Simulation summary

We ran DFT-r2SCAN on anatase TiO2 (I41/amd) with Zr on 3.12% of the Ti sites (9.1×10²⁰ cm⁻³) (periodic array of neutral dopants, at the undoped r2SCAN lattice, site symmetry -42m) (remark: not checked against measurements) and found that its average bond length around Zr is 2.055 Å, its min. NN distance of Zr is 2.026 Å, its longest bond length around Zr is 2.112 Å, its distance of Zr from the ideal lattice position is 0.00 Å and its average nearest-neighbor distance of the replaced atom in the undoped crystal is 1.951 Å.